Simulation summary

PBE run on CNbSiTa (R3m) finished: lowest zone-center optical phonon frequency (negative if imaginary) = 136.3 cm-1
Tersoff (force field) run on Ge3Si5 (Cm), +1.5% [100] uniaxial strain, lateral dimensions fixed finished: lowest zone-center optical phonon frequency (negative if imaginary) = 136.0 cm-1
SevenNet-l3i5 (machine-learned potential) run on Ta3NbTi2C6 (Pm) finished: lowest zone-center optical phonon frequency (negative if imaginary) = 92.17 cm-1
PBE run on MgPbTe4Zn2 (P-4m2) finished: lowest zone-center optical phonon frequency (negative if imaginary) = 14.30 cm-1
optB88-vdW run on BiPtY (F-43m), +2% [111] uniaxial strain, lateral dimensions fixed finished: lowest zone-center optical phonon frequency (negative if imaginary) = 105.9 cm-1
SevenNet-l3i5 (machine-learned potential) run on O6Pb2ScTa (Amm2), biaxial ε∥ = +1.2%, (010) plane finished: lowest zone-center optical phonon frequency (negative if imaginary) = 43.14 cm-1
PBE run on Cl4CoLi2 (Cmmm) finished: lowest zone-center optical phonon frequency (negative if imaginary) = 98.08 cm-1
SevenNet-l3i5 (machine-learned potential) run on CoF2 (P4_2/mnm), biaxial ε∥ = -1.6%, (001) plane finished: lowest zone-center optical phonon frequency (negative if imaginary) = 33.49 cm-1
CHGNet 0.3.0 (machine-learned potential) run on O4TaTi (I-4m2) finished: lowest zone-center optical phonon frequency (negative if imaginary) = 35.30 cm-1
GFN1-xTB (tight binding) run on wurtzite InN (P63mc), +0.75% biaxial strain in the (10-10) plane finished: lowest zone-center optical phonon frequency (negative if imaginary) = 68.28 cm-1
SevenNet-0 (machine-learned potential) run on SnSi3 (Pmn21) finished: lowest zone-center optical phonon frequency (negative if imaginary) = 69.12 cm-1
PET-OMAD-S (machine-learned potential) run on HfSi6W2 (C222) finished: lowest zone-center optical phonon frequency (negative if imaginary) = 122.5 cm-1
PET-MAD-S 1.6+D3(BJ) (machine-learned potential) run on wurtzite AlSb, -2.25% (10-10) biaxial strain, out-of-plane dimension fixed finished: lowest zone-center optical phonon frequency (negative if imaginary) = 42.41 cm-1
MACE-MPA-0 (machine-learned potential) run on PtSiZr (Pnma) finished: lowest zone-center optical phonon frequency (negative if imaginary) = 81.66 cm-1
PET-OMAD-S (machine-learned potential) run on CuLiSb (P6_3mc) finished: lowest zone-center optical phonon frequency (negative if imaginary) = 64.78 cm-1
MACE-MPA-0 (machine-learned potential) run on YAlN2 (P3m1) finished: lowest zone-center optical phonon frequency (negative if imaginary) = 45.74 cm-1
PBEsol run on TaW2Zr (P2/m) finished: lowest zone-center optical phonon frequency (negative if imaginary) = 118.7 cm-1
r2SCAN run on O3-type CrNaS2 finished: lowest zone-center optical phonon frequency (negative if imaginary) = 149.2 cm-1
r2SCAN run on KNaH2S2 (Pm), -1% biaxial strain in the (001) plane finished: lowest zone-center optical phonon frequency (negative if imaginary) = 58.29 cm-1, ε∞ (isotropic average) = 2.904, isotropically averaged refractive index n(λ → ∞) = 1.704
PBE run on GaN2Sc (R3m) finished: lowest zone-center optical phonon frequency (negative if imaginary) = 125.5 cm-1
GFN1-xTB (tight binding) run on AsB (P6_3/mmc), +1% (0001) biaxial strain, out-of-plane dimension fixed finished: lowest zone-center optical phonon frequency (negative if imaginary) = -188.0 cm-1
SevenNet-0 (machine-learned potential) run on AuGe2Pb2 (Aea2) finished: lowest zone-center optical phonon frequency (negative if imaginary) = 24.11 cm-1
PBE run on HgZnTe2 (R3m), +1.2% biaxial strain in the (11-20) plane finished: lowest zone-center optical phonon frequency (negative if imaginary) = 29.03 cm-1
BLYP run on L10 NiFe (P4/mmm) finished: lowest zone-center optical phonon frequency (negative if imaginary) = 179.5 cm-1